formula; symmetry; system; theory; remark; result
Si–Br bond rupture in liquid water by H2O attack on SiH(SiH3)2–Br (a model cluster for halogen-etched Si); -; associative mechanism, in pure water, 3 extra water molecules treated explicitly; ωB97M-V/SMD//B3LYP-D4; "this method missed its lab check; no saddle was found, so a constrained structure stands in for it"; Eel(TS1, Si-O formation) − Eel(separated reactants) -18.9 kJ mol⁻¹
amorphous InGaZnO4 (a-InGaZnO4); -; "In atom (bonded to 6 O; 3.39 Å from the defect) at interstitial H (charge -1; as H on metal; nearest metals Ga at 1.7 Å, Zn at 1.8 Å, Ga at 2.9 Å, Zn at 2.9 Å and Ga at 3.2 Å)"; r²SCAN; "not checked against measurements; a learned potential made the glass; usually not the lowest form at this charge; without the cell's charged background, about 0.2 eV higher per unit of positive charge; with the core hole its sign may differ"; "initial-state contribution to the In 1s binding energy shift from the average over In atoms in the defect-free film -0.01 eV; change in the atom's initial-state In 1s binding energy on introducing the defect -0.04 eV"
formation of Al(N(CH3)2)2Cl* and Cu* from Al(N(CH3)2)2* and CuCl* on the Al-terminated (001) facet of θ-phase CuAl2; -; -; harmonic transition-state theory on optB88-vdW//rev-vdW-DF2; "the same calculation in rev-vdW-DF2 missed its lab check on barriers; the barrier may be too low, as DFT didn't follow the whole path"; "log10 of the site-normalized forward rate constant in s⁻¹ at unit coverages, 200 °C 7.2; log10 of the site-normalized forward rate constant in s⁻¹ at unit coverages, 300 °C 8.4; log10 of the site-normalized forward rate constant in s⁻¹ at unit coverages, 400 °C 9.2"
hexagonal CdSe; P6_3mc, hexagonal; slip by 1/3[-12-10] on (10-10), slip between the closely spaced atomic planes, d = 1.25 Å; r²SCAN; not checked against measurements; "γus (normal relaxation only) 893 mJ/m²; position of the unstable stacking fault as a fraction of the slip vector (normal relaxation only) 0.5; ideal shear strength (atoms relaxed only normal to the slip plane) 10.02 GPa"